Simulation summary

## wurtzite ZnO in P63mc, Ga on Zn's site next to Na on Zn's site
DFT-HSE06 results
remark: a level of Na_Zn may be missing
pairing energy for (Ga_{Zn}-Na_{Zn})^0 formed from Ga_{Zn}^1+ + Na_{Zn}^1- (isolated defects minus complex): 0.56 eV

## monoclinic LaCuS2 in P21/c, monoclinic, La vacancy defect, growth conditions most conducive to defect formation
r2SCAN with HSE06 band edges results
remark: further charges may be stable
E_form (EF at midgap): 0.97 eV

## tetragonal ordered Mg0.5Hg0.5SiP2 in I-4, tetragonal, La on the Hg site, growth conditions most conducive to defect formation
r2SCAN with HSE06 band edges results
E_form (EF at midgap): 1.93 eV

## monoclinic BiGaTe in Cm, monoclinic, Te vacancy defect, site 2a: 0.78 0 0.21
r2SCAN+rVV10 with HSE06 band edges results
(2+/0) charge transition level above the VBM: 0.08 eV
(2+/0) charge transition level below the CBM: 1.42 eV
(0/1−) charge transition level above the VBM: 0.84 eV
(0/1−) charge transition level below the CBM: 0.66 eV
(1−/2−) charge transition level above the VBM: 1.19 eV
(1−/2−) charge transition level below the CBM: 0.30 eV